First-principles data

compound & space group & case & functional & remark & result \\
\hline
orthorhombic ordered Ga0.2Al0.8N & Immm & (001) facet, 14.4-Å-thick slab & HSE06 & - & average nearest-neighbour interatomic distance 1.974 Å; z_max − z_min of the slab's atomic positions 12.89 Å; minimum interatomic distance 1.891 Å \\
Mn2S6Ti & - & neutral Mn vacancy (V_Mn) in a sheet, vs. pure elements, 27 atoms/cell & MACE-MPA-0 (machine-learned potential) & - & formation enthalpy 3.8 eV \\
AgGa7 & Fm-3m & - & LDA & doubtful & DOS within ~0.4 eV of EF 0.411 states/eV per atom \\
tetragonal InIrY2 & P4/mmm & - & SevenNet-0 (machine-learned potential) & doubtful: it relaxed to a cell whose proportions differ from the given one's by over 8% & elastic constant C44 21.97 GPa; Poisson's ratio (Voigt–Reuss–Hill average) 0.333; speed of sound (longitudinal, polycrystalline) 3.150 km/s; aggregate shear-wave velocity VS 1.576 km/s; Debye temperature ΘD from the average sound velocity 182.0 K \\
ZrFe4Si2 & P42/mnm & - & PBEsol & - & heat of formation -0.6 eV/atom \\
monoclinic Nb2PtS6 & C2/m & nanosheet, 2-layer stack & r²SCAN+D3(BJ) & - & DOS within ~0.2 eV of EF 0.133 states/eV per atom \\
cubic MoRuVW & F-43m & (110) facet, 10.8-Å-thick slab & PBEsol & - & DOS within ~0.2 eV of EF 0.921 states/eV per atom \\
rhombohedral H6NiSr & R-3m & neutral H vacancy (V_H), supercell size: 32 atoms & TPSS & - & net spin magnetic moment per cell 1 μB; maximum site-projected spin moment 0.515 μB \\
monoclinic Co6IrPtSi4 & Pm & - & PBEsol+DMFT & - & calculated energy band gap 0.0 eV \\
monoclinic Al5Hg2In3Sb8Te2 & Pm & - & N12 & - & heat of formation 0.0 eV/atom \\
tetragonal Al4Cu2Fe & I4/mmm & - & MACE-MPA-0 (machine-learned potential) & - & elastic constant C44 82.12 GPa; Poisson's ratio (Voigt–Reuss–Hill average) 0.277 \\
tetragonal HfS8Sn2Zr & I-4m2 & (100) facet, 12.5-Å-thick slab & HSE06 & - & calculated energy band gap 1.4 eV \\